## vanadium disilicide in P6_222, H trapped at a vacancy of V, H coordination: 1 V + 2 Si
r2SCAN results
closest H-V contact: 1.72 Å
closest H-Si contact: 1.78 Å
off-centre distance of hydrogen from the closest ideal vanadium site (vacated): 1.55 Å

## a-InGaZnO4 at a low density of 5.24 g/cm³, Zn atom (bonded to 5 O; to 4 O without the defect; 2.89 Å from the defect) at interstitial H (charge +1; as a hydroxyl; nearest metals Ga at 2.5 Å, Zn at 2.5 Å, Zn at 2.9 Å, In at 3.1 Å and In at 3.4 Å)
HSE06 on r²SCAN geometries results
remark: such values missed their lab check; a learned potential made the glass
⁶⁷Zn NMR quadrupolar coupling parameter C_Q: 17.9 MHz

## single water molecule incorporated molecularly or as two hydroxyl groups in amorphous indium gallium zinc oxide (In:Ga:Zn = 1:4:1), at a site beside a void where it rests at charge 0 as two hydroxyls, with O bonded to Ga at 1.97 Å, In at 2.19 Å, and O bonded to Ga at 1.97 Å, Ga at 2.04 Å, Zn at 2.44 Å, Fermi level at the conduction band minimum, against water vapour
HSE06 (relaxed in HSE06) results
remark: a learned potential made the glass; not checked against measurements, and a related check on crystals missed; without dispersion; one site in one model; includes a lasting rearrangement of the glass
formation energy at charge 0: -0.53 eV

## amorphous In-Zn-O with In:Zn = 1:1, O atom (bonded to 3 In and 1 Zn; 3.40 Å from the defect) at interstitial H (charge -1; as a hydroxyl; nearest metals In at 2.6 Å, In at 2.6 Å, Zn at 2.7 Å, In at 2.7 Å and In at 2.9 Å)
r2SCAN results
remark: such values missed their lab check; a learned potential made the glass; it may ionize in a larger cell; metals trap two of the electrons, and in HSE06 such forms are almost never as stable as charge +1
¹⁷O quadrupole coupling constant (C_Q): -1.69 MHz
quadrupolar asymmetry: 0.88

## C2H4 adsorbed on Si(110), with one H on each top Si atom, coverage 0.80 per nm², reacted: C2H5 (with H from the surface, on Si)
rev-vdW-DF2//r²SCAN+rVV10 results
remark: not checked against measurements; other products may be lower
reactive adsorption energy relative to the gas-phase molecule (negative = exothermic): -1.45 eV

## (0001) surface of β-Si3N4 bearing 6.0 NH2 and 6.0 NH per square nanometer, band of the N-H stretch of weakly hydrogen-bonded NH bonded to two Si (one mode per cell) at the reacting site after the step N-MoF5* + N2H4 → N-MoF4(NHNH2)* + HF (earlier: MoF6 binds at N-H and loses F as HF; one surface proton had also moved), computational cell 1.5 nm² in area
r²SCAN+rVV10 results
remark: not checked against measurements; the product may have lower forms
absolute IR intensity A per cell (E-field perpendicular to the surface): 12 km/mol

## CsCl-type ScCu, r2SCAN-relaxed structure
LAK + Boltzmann transport with a constant relaxation time results
remark: the same calculation in r2SCAN missed its lab check on Hall coefficients for a constant mean free path
weak-field ordinary Hall coefficient at 295 K: 0.341 ×10⁻¹⁰ m³/C

## gaseous InMe(OSiMe3), name: methyl(trimethylsiloxo)indium
ωB97M-V//ωB97X-D3(BJ) results
In 5s contribution to the orbital occupied by the extra electron at the optimized anion geometry: 33 %
In 5p contribution to the orbital occupied by the extra electron at the optimized anion geometry: 29 %
C 2p contribution to the orbital occupied by the extra electron at the optimized anion geometry: 24 %
C 2s contribution to the orbital occupied by the extra electron at the optimized anion geometry: 4 %
fraction of the relaxed anion's excess-electron orbital outside the occupied free-atom shells: 5 %
root-mean-square (RMS) radius of the orbital occupied by the extra electron in the geometry-optimized anion: 2.2 Å

## the gas-phase dissociative ionization e⁻ + SiHMeCl → SiHCl⁺ + CH3 + 2 e⁻
ωB97M-V//ωB97X-D3(BJ) results
remark: not checked against measurements
reaction threshold energy from thermochemistry at 0 K: 11.48 eV

## α-cristobalite SiO2(101) slab with single (Q3) silanols at a coverage of 4.9 nm⁻², Ru atom (in C7H5O2Ru; bonded to 7 C, and to O of the surface) of the adsorbed product of the step O-H* + RuCpEt(CO)2 → O-Ru(C5H5)(CO)2* + C2H6, at a coverage of 0.61/nm²
PBEsol ΔSCF on r²SCAN+rVV10 geometries results
remark: its lab check passed, but had no case like this; its calibration, in a metal, may not carry over; the product may have lower forms; less sure for a transition metal in a compound
EB(Ru 3d5/2) (adsorbate-free surface E_vac = 0, calibrated to one experimental line): 288.18 eV

## individual Ta atom on a free-standing 1H-MoSe2 membrane with a single-atom Mo vacancy, adsorbed state, 80-atom supercell of the sheet
r²SCAN+rVV10 results
highest occupied molecular orbital (HOMO) energy with respect to the vacuum on the atom's side of the sheet: -5.56 eV
E_LUMO − E_vac (atom side): -5.40 eV

## short-circuited Pt(111)/wurtzite Al0.67Sc0.33N(0001)/Pt(111) capacitor, 8 cation planes thick, ordered alloy with zigzag chains of the rarer cation, fcc Pt strained to fit the film, abrupt single-domain model, with 1/3 N added for each outermost cation at its top interface, polarized away from the top interface, at the interface that the polarization points away from
r²SCAN+rVV10 results
remark: not checked against measurements
number of contacts per unit area between film N and electrode Pt atoms: 14.5 per nm²
length of the shortest contact between nitrogen in the film and platinum in the electrode: 2.00 Å
⟨d⟩ of N(film)–Pt(electrode) contacts: 2.04 Å
number of contacts per unit area between film Sc and electrode Pt atoms: 7.2 per nm²
length of the shortest contact between scandium in the film and platinum in the electrode: 2.96 Å
⟨d⟩ of Sc(film)–Pt(electrode) contacts: 3.11 Å

## S occupying a Cu site at the coincidence-site-lattice Σ5 (310)[001] symmetric tilt boundary in θ-CuAl2, 1 solute atom per 0.91 nm²
PBEsol results
remark: not checked against measurements; the solute relaxes over 1 Å off that site
segregation energy at the most stable site, relative to a substitutional site in bulk CuAl2 (negative = favorable segregation): -0.95 eV

## amorphous form of Ga2O3, O atom (bonded to 4 Ga; 3.86 Å from the defect) at interstitial H (charge +1; as a hydroxyl; nearest metals Ga at 2.3 Å, Ga at 2.3 Å, Ga at 2.8 Å, Ga at 2.8 Å and Ga at 3.2 Å)
LAK on r²SCAN geometries results
remark: such values missed their lab check; a learned potential made the glass
¹⁷O quadrupole coupling constant (C_Q): -2.92 MHz

## alpha-Al2O3 in R-3c, As on O's site, charge -1, no free-carrier scattering, 1e20 defects/cm³, averaged over directions
PBEsol (partly with r²SCAN force constants) + T-matrix and Boltzmann transport results
remark: the same calculation in r2SCAN missed its lab check on dopants that give free carriers; the defect's scattering is probably a little low
reduction in lattice thermal conductivity at room temperature: 35 %
excess thermal resistivity at room temperature: 15 m K/kW

## t-Hf0.5Zr0.5O2 (112) slab in vacuum (P42/nmc, 8 cation layers), indexing cell 3.6 × 3.6 × 5.2 Å, alternate-plane Hf/Zr order, adsorbate per face: 1 O as peroxide per 37 Å²
HSE06 on r²SCAN+rVV10 geometries results
remark: not checked against measurements
surface energy σ (mean of both faces, relative to the crystal and free O2 at 0 K): 1.43 J m-2
energy measured from the monoclinic (P21/c) bulk and a reservoir of free O2 at 0 K: 532.4 meV per cation
energy of the parent bulk crystal relative to the bulk monoclinic (P21/c) phase: 124.8 meV per cation
absolute vacuum-level difference between the two surfaces: 0.00 eV

## gaseous MnO3⁻, singlet, anion of: manganese trioxide
PBE0-D3(BJ)//ωB97X-D3(BJ) results
E(triplet) − E(singlet): 0.10 eV

## CHNH(ads) → HCN(ads) + H(ads) on TiN(100) with mixed N/Ti termination
harmonic transition-state theory on RPBE//rev-vdW-DF2 results
log10(k1/s⁻¹), forward step, T = 200 °C: -1.4
log10(k1/s⁻¹), forward step, T = 300 °C: 1.2
log10(k1/s⁻¹), forward step, T = 400 °C: 3.1
log10 of the reverse reaction rate per site in s⁻¹ at unit coverages and 300 °C: 8.0

## aqueous oxidation of the Si-Si bond of Si(OSiH3)3-SiH3 (a cluster model of silicon under its native oxide) by peracetic acid, 1 M etchant, +3 explicit H2O, multi-step oxidation
ωB97M-V/SMD//B3LYP-D4 results
remark: this method missed its lab check
complexation free energy at 25 °C (reactant complex minus separated reactants): 26.6 kJ/mol
ΔGIM relative to the sum of the isolated reactants (adduct intermediate, T = 25 °C): 72.0 kJ/mol
Gibbs free energy change from the free reactants to the second transition state (Si–O bond forms as the Si–Si and O–O bonds break, with 2 hydrogen transfers) at 25 °C: 85.5 kJ/mol
ΔG(separated reactants → product complex) at 25 °C: -522.0 kJ/mol

## gaseous tricarbonyl(1,3-cyclohexadiene)ruthenium (Ru(chd)(CO)3), C atom (bonded to 2 H and 2 C; one of 2 alike), isolated molecule
RPBE ΔSCF on r²SCAN+rVV10 geometries results
remark: its lab check passed, but lacked some of these elements
C 1s ionization potential (IP, relative to vacuum, aligned to one experimental line): 290.52 eV
C 1s chemical shift referenced to the carbon atom bonded to 4 H in the free CH4 molecule: -0.32 eV

## gaseous SrBr2, name: strontium dibromide
PBE0-D3(BJ)//ωB97X-D3(BJ) results
remark: not checked against measurements
vertical ionization potential: 9.33 eV
ionization energy (adiabatic): 8.59 eV
vertical EA: 1.05 eV
EA (adiabatic): 1.23 eV
anion vertical electron detachment energy (VEDE): 1.35 eV

## α-calcium fluoride, H-F pair (H(i)–F(i)), most stable configuration of each charge state
r2SCAN results
remark: one charge would lose its carrier to a band; not checked against measurements
(0/+1) donor level above the valence band: -0.28 eV
pressure coefficient of the (+1/0) transition level relative to the valence band maximum: -26 meV/GPa
d(EC − ET)/dp, +1/0 level: 93 meV/GPa

## aqueous conversion of [Ta(C3H6NO3)(OH)4] (octahedral, singlet, ligand bound by 1 alcohol O and 1 carboxyl O, protonated at amine N) to [Ta(C3H5NO3)(OH)3] (octahedral, singlet, ligand bound by 1 alcohol O, 1 amine N and 1 carboxyl O), balanced by liquid water; ligand, in any protonation state: L-serinate
r²SCAN-D4/SMD//B3LYP-D4 with no outer waters results
remark: not checked against measurements
standard Gibbs free energy change at 25 °C: -4.6 kJ/mol

## Co at the Σ7 (321)[-111] symmetric tilt grain boundary in fcc Rh, one solute atom per 0.81 nm²
r2SCAN results
remark: not checked against measurements; the host has moments that may be an artifact
free surface segregation energy E_seg (bulk Rh substitutional reference, most stable site on either fracture surface, exothermic negative): -0.41 eV

## gas-phase reaction Al(N(CH3)2)2I → AlH(N(CH3)2)I + CH3NCH2
ωB97M(2)//PBE0-D3(BJ) results
remark: not checked against measurements
enthalpy change for the reaction at 298 K: 166.2 kJ/mol

## Mo(NH3)F2* → Mo(NH2)(HF)F* on the Mo/N-terminated β-Mo2N(001) surface
RPBE//rev-vdW-DF2 results
activation barrier relative to the adsorbed reactant: 1.09 eV

## amorphous phase of In-Ga-Zn-O with 2:1:3 cation stoichiometry, O atom (neighbours Zn at 2.01 Å (which has 4 O), In at 2.10 Å (5 O), In at 2.12 Å (3 O); 2.85 Å from the defect) at an O vacancy (charge +1; the missing O was bonded to 1 In and 2 Zn; nearest metals In at 1.4 Å, Zn at 2.5 Å, Zn at 2.8 Å, In at 3.0 Å and Zn at 3.2 Å)
HSE06 on r²SCAN geometries results
remark: a learned potential made the glass; this form is never the stable one in HSE06
s-orbital spin population in the atom's PAW sphere: 0.008 electrons
np↑ − np↓ within the atomic PAW sphere: 0.066 electrons

## gaseous HfCl3(NSi2H6), name: trichloro(disilylamido)hafnium
ωB97X-D3(BJ) results
maximum Cl–Hf–N valence angle: 112 degrees

## polar o-Hf0.75Zr0.25O2 with 6.25% of the cations replaced by Ga and 1.56% of the O sites left vacant as compensation, stress-free, Hf23Zr7Ga2O63 SQS supercell, one configuration
r²SCAN+rVV10 results
density (ρ): 9.221 g/cm^3
effective polar phonon frequency: 295 cm⁻¹

## elementary step H2* + Cl* → HCl* + H* on Mo3Si(110) with Si termination
harmonic transition-state theory on rev-vdW-DF2 results
remark: this method missed its lab check on barriers
log10(kf/s⁻¹) at 200 °C, per site at unit coverages: 2.7
log10(kf/s⁻¹) at 300 °C, per site at unit coverages: 4.7
log10(kf/s⁻¹) at 400 °C, per site at unit coverages: 6.1
log10 of the reverse reaction rate per site in s⁻¹ at unit coverages and 300 °C: 13.1

## HCHO(ads) → HCO(ads) + H(ads) on CoSi(100) with mixed Co/Si termination
r²SCAN+rVV10//rev-vdW-DF2 results
remark: not checked against measurements; the slab's lower magnetic state isn't used
ΔEr (each adsorbed species calculated separately): 0.15 eV

## ZrO2 in the polar orthorhombic Pca2_1 structure with Al replacing 6.25% and Ce replacing 3.12% of the cations, charge-balanced by vacancies on 1.56% of the O sites, zero external stress, one special quasi-random Zr29Al2CeO63 cell, domain-wall-free switching with interchange of the spacer and polar layers
HSE06 on r²SCAN+rVV10 geometries results
remark: not checked against measurements
polarization reversal barrier: 29.1 meV per formula unit